1. BaSe$_{3}$ (barium triselenide) (space group P$\bar{4}$2$_{1}$m), ε$_{biax}$ = +0.75% in the (001) plane: vdW-DF-cx (remark: without LO-TO splitting) highest optical phonon frequency at Γ 224 cm-1
2. ordered CdS$_{0.5}$Te$_{0.5}$ (space group P3m1): PBE+D4 (remark: without LO-TO splitting) highest optical phonon frequency at Γ 256 cm-1